{"compound": "the aqueous oxidation of the Ge-S bond of GeH2(OH)-SGeH3 (a cluster model of GeS2) by H2O2", "system": "3 further explicit waters, etchant at 1 mol/L, multistep oxidation", "method": "ωB97M-V/SMD//B3LYP-D4", "remark": "this method missed its lab check; leaves out a competing branch in which the oxidant splits; B3LYP-D4 and ωB97M-V disagree, so the saddle may be misplaced; probably too high, as this functional overestimates saddles with a long O-O bond", "Gibbs free energy of activation ΔG‡ at 25 °C for the greatest climb from the reactants or any previously reached minimum [kJ/mol]": 165.1, "per-bond log10 TST rate (rate in s⁻¹) for 1 M etchant at T = 25 °C": -16.1, "Eyring log(k2/M⁻¹ s⁻¹) per bond at 25 °C and infinite dilution": -16.1}
{"compound": "the aqueous cleavage of the Si-C bond of SiF3-CH2SiH3 (a cluster model of SiC or SiCO) by F⁻", "system": "3 further explicit waters, etchant at 1 mol/L, associative path", "method": "LC-ωPBE-D3(BJ)/SMD//B3LYP-D4", "remark": "this method missed its lab check", "Gibbs free energy of activation ΔG‡ at 25 °C for the greatest climb from the reactants or any previously reached minimum [kJ/mol]": 121.6, "per-bond log10 TST rate (rate in s⁻¹) for 1 M etchant at T = 25 °C": -8.5}
{"compound": "hydrolysis of the Si–N bond in the silicon nitride cluster model Si(NH2)2F-NHSiH3 by water in aqueous solution", "system": "competing associative path, not the lowest found, 6 extra explicit waters, pure water", "method": "PBE0-D3(BJ)/SMD//B3LYP-D4", "remark": "this method missed its lab check; ωB97M-V's Si-N barriers are far below those from measured etch rates", "Gibbs free energy of activation ΔG‡ at 25 °C for the greatest climb from the reactants or any previously reached minimum [kJ/mol]": 52.5}
{"compound": "oxidation by aqueous H2O2 of the Si–Si bond in silicon modeled as a Si(OH)F2–SiH3 cluster", "system": "microsolvated by 3 additional H2O, c(etchant) = 1 mol/L, oxidation in multiple steps", "method": "PBE0-D3(BJ)/SMD//B3LYP-D4", "remark": "this method missed its lab check", "Gibbs free energy of activation ΔG‡ at 25 °C for the greatest climb from the reactants or any previously reached minimum [kJ/mol]": 61.6, "per-bond log10 TST rate (rate in s⁻¹) for 1 M etchant at T = 25 °C": 2.0}
{"compound": "aqueous-phase Si-C bond scission by acidic hydrolysis (H3O⁺) in the Si(OH)3-CH2SiH3 cluster model of SiC or SiCO", "system": "no further explicit waters, etchant at 1 mol/L, direct path with no adduct", "method": "DLPNO-CCSD(T)/CBS//B3LYP-D4 plus ωB97M-V/SMD solvation", "remark": "this method missed its lab check; with so few waters the separated reactants lie too high, so the etchant seems too reactive", "Gibbs free energy of activation ΔG‡ at 25 °C for the greatest climb from the reactants or any previously reached minimum [kJ/mol]": 129.0, "per-bond log10 TST rate (rate in s⁻¹) for 1 M etchant at T = 25 °C": -9.8}
{"compound": "HF2⁻-mediated Ge–Si bond scission in the SiGe model cluster GeH2(SiH3)-SiH3 in water", "system": "1 M etchant, +3 explicit H2O, direct reaction, no adduct formed", "method": "ωB97M-V/SMD//B3LYP-D4", "remark": "this method missed its lab check; ωB97M-V's barriers for Ge and SiGe are far above those from measured etch rates", "Gibbs free energy of activation ΔG‡ at 25 °C for the greatest climb from the reactants or any previously reached minimum [kJ/mol]": 159.7, "per-bond log10 TST rate (rate in s⁻¹) for 1 M etchant at T = 25 °C": -15.2, "Eyring log(k2/M⁻¹ s⁻¹) per bond at 25 °C and infinite dilution": -15.2}
{"compound": "HCl-mediated Si–N bond cleavage in the Si(NHSiH3)3-NH2 cluster model of SiN_x in water", "system": "1 mol dm⁻³ preassociated etchant, 3 further water molecules treated explicitly, direct adduct-free route, not the lowest-lying one located", "method": "PBE0-D3(BJ)/SMD//B3LYP-D4", "remark": "this method missed its lab check; ωB97M-V's Si-N barriers are far below those from measured etch rates", "Gibbs free energy of activation ΔG‡ at 25 °C for the greatest climb from the reactants or any previously reached minimum [kJ/mol]": 68.1}
{"compound": "Si–O bond cleavage in Si(OH)F2-OSiH3 (SiO2 cluster model) by OH⁻ and N(CH3)4⁺ in aqueous solution", "system": "associative route in 1 M pre-associated etchant with 3 extra explicit solvent waters", "method": "LC-ωPBE-D3(BJ)/SMD//B3LYP-D4", "remark": "this method missed its lab check", "Gibbs free energy of activation ΔG‡ at 25 °C for the greatest climb from the reactants or any previously reached minimum [kJ/mol]": 60.7, "log10 k (Eyring, per bond, k in s⁻¹, 25 °C, 1 M preassociated etchant)": 2.2}
{"compound": "reaction SiF3-SiH3 + OH⁻ (Si-Si cleavage, aqueous, Si cluster model)", "system": "plus 3 explicit H2O, etchant conc. 1 M, proceeding associatively on a path other than the lowest found", "method": "DLPNO-CCSD(T)/CBS//B3LYP-D4 plus ωB97M-V/SMD solvation", "remark": "this method missed its lab check; rough, as a constrained structure stands in for a saddle", "Gibbs free energy of activation ΔG‡ at 25 °C for the greatest climb from the reactants or any previously reached minimum [kJ/mol]": 75.0}
{"compound": "the aqueous cleavage of the Si-O bond of SiH(OH)2-OSiH3 (a cluster model of hydrogen silsesquioxane) by F⁻", "system": "3 further explicit waters, etchant at 1 mol/L, associative path", "method": "ωB97M-V/SMD//B3LYP-D4", "remark": "this method missed its lab check", "Gibbs free energy of activation ΔG‡ at 25 °C for the greatest climb from the reactants or any previously reached minimum [kJ/mol]": 53.4, "per-bond log10 TST rate (rate in s⁻¹) for 1 M etchant at T = 25 °C": 3.4, "Eyring log(k2/M⁻¹ s⁻¹) per bond at 25 °C and infinite dilution": 3.4}
{"compound": "aqueous oxidation of the Si-Si bond of Si(SiH3)(SnH3)(OH)-SiH3 (a cluster model of SiGeSn) by peracetic acid", "system": "microsolvated by 3 additional H2O, c(etchant) = 1 mol/L, oxidation in multiple steps", "method": "r2SCAN-D4/SMD//B3LYP-D4", "remark": "this method missed its lab check", "Gibbs free energy of activation ΔG‡ at 25 °C for the greatest climb from the reactants or any previously reached minimum [kJ/mol]": 56.8, "per-bond log10 TST rate (rate in s⁻¹) for 1 M etchant at T = 25 °C": 2.8}
{"compound": "aqueous Si(SiH3)3–Br + H2O reaction (Si–Br cleavage, cluster model of Si following a halogen etch)", "system": "alt. to lowest path found, direct mechanism with no adduct intermediate, pure H₂O, 3 additional explicit H₂O", "method": "ωB97M-V/SMD//B3LYP-D4", "remark": "this method missed its lab check; rough, as a constrained structure stands in for a saddle", "Gibbs free energy of activation ΔG‡ at 25 °C for the greatest climb from the reactants or any previously reached minimum [kJ/mol]": 26.6}
{"compound": "aqueous Ge(OSiH3)3-SiH3 + HO2⁻ reaction (oxidation at the Ge–Si bond, cluster model of SiGe under native oxide)", "system": "microsolvated by 3 additional H2O, c(etchant) = 1 mol/L, oxidation in multiple steps", "method": "ωB97M-V/SMD//B3LYP-D4", "remark": "this method missed its lab check; another path, with a much lower barrier, may be taken instead; ωB97M-V's barriers for Ge and SiGe are far above those from measured etch rates", "Gibbs free energy of activation ΔG‡ at 25 °C for the greatest climb from the reactants or any previously reached minimum [kJ/mol]": 51.7, "per-bond log10 TST rate (rate in s⁻¹) for 1 M etchant at T = 25 °C": 3.7}
{"compound": "the aqueous cleavage of the Si-Si bond of Si(OSiH3)3-SiH3 (a cluster model of silicon under its native oxide) by HF", "system": "3 further explicit waters, etchant at 1 mol/L, associative path", "method": "r2SCAN-D4/SMD//B3LYP-D4", "remark": "this method missed its lab check", "Gibbs free energy of activation ΔG‡ at 25 °C for the greatest climb from the reactants or any previously reached minimum [kJ/mol]": 99.3, "per-bond log10 TST rate (rate in s⁻¹) for 1 M etchant at T = 25 °C": -4.6}
{"compound": "aqueous HCl etch reaction that breaks the Al-O bond of [Al(OH)3-OSi(OH)3]⁻ (Al-silicate model cluster)", "system": "reactants plus 3 explicit H2O, preformed etchant complex conc. 1 M, incoming group attaches to the metal first", "method": "PBE0-D3(BJ)/SMD//B3LYP-D4", "remark": "this method missed its lab check; the metal has fewer neighbors than in many solids, so may react far more easily than its film; the metal may hold too few waters; ωB97M-V's barriers on metals are below measured ones; forms with a further bridge, which can be much lower, were left out", "Gibbs free energy of activation ΔG‡ at 25 °C for the greatest climb from the reactants or any previously reached minimum [kJ/mol]": 54.4, "log10 k (Eyring, per bond, k in s⁻¹, 25 °C, 1 M preassociated etchant)": 3.3}
{"compound": "rupture of the silicon–carbon bond of the low-k organosilicate model compound SiF3-CH3 by the F⁻ anion in an aqueous medium", "system": "plus 4 explicit H2O, etchant conc. 1 M, proceeding associatively on a path other than the lowest found", "method": "ωB97M-V/C-PCM//B3LYP-D4", "remark": "this method missed its lab check; a structure keeps a stray imaginary mode", "Gibbs free energy of activation ΔG‡ at 25 °C for the greatest climb from the reactants or any previously reached minimum [kJ/mol]": 146.1}